{"compound": "ZrN", "space_group": "P63/mmc", "system": "neutral H interstitial, 36-atom cell", "method": "r2SCAN", "maximum atomic displacement in the host lattice [angstrom]": 0.050}
{"compound": "Ge5Si2", "space_group": "P-1", "system": "neutral O_i defect, 28 atoms/cell", "method": "PBEsol", "maximum atomic displacement in the host lattice [angstrom]": 0.445}
{"compound": "WC-type NbN", "system": "neutral N_i defect, 36 atoms/cell", "method": "PBE", "maximum atomic displacement in the host lattice [angstrom]": 0.628}
{"compound": "trigonal Se", "space_group": "P3221", "system": "neutral Se interstitial, 27-atom cell", "method": "PBE+D3(BJ)", "maximum atomic displacement in the host lattice [angstrom]": 1.078}
{"compound": "TaMoSe3Te", "space_group": "P3m1", "system": "neutral O_i defect, 24 atoms/cell", "method": "rVV10", "maximum atomic displacement in the host lattice [angstrom]": 0.124}
{"compound": "Nb5Se4", "space_group": "I4/m", "system": "neutral Nb_i defect, 27 atoms/cell", "method": "PBEsol", "maximum atomic displacement in the host lattice [angstrom]": 0.265}
{"compound": "γ′-WCo3", "system": "neutral C_i defect, 32 atoms/cell", "method": "PBE", "maximum atomic displacement in the host lattice [angstrom]": 0.066}
{"compound": "In2NAs", "space_group": "R3m", "system": "neutral As interstitial, 28-atom cell", "method": "PBE", "maximum atomic displacement in the host lattice [angstrom]": 1.173}
{"compound": "alpha-Bi2SeO5", "system": "neutral O_i defect, 32 atoms/cell", "method": "PBE+D3(BJ)", "maximum atomic displacement in the host lattice [angstrom]": 0.499}
{"compound": "GeSi5N8", "space_group": "I-4", "system": "neutral H interstitial, 56-atom cell", "method": "r2SCAN", "remark": "doubtful: a missing or small moment may come from starting with too little spin, or none", "maximum atomic displacement in the host lattice [angstrom]": 0.271}
{"compound": "wurtzite AlN", "system": "neutral N_i defect, 48 atoms/cell", "method": "r2SCAN", "maximum atomic displacement in the host lattice [angstrom]": 0.606}
{"compound": "MoN", "space_group": "P6_3/mmc", "system": "neutral O_i defect, 32 atoms/cell", "method": "PBE", "maximum atomic displacement in the host lattice [angstrom]": 0.514}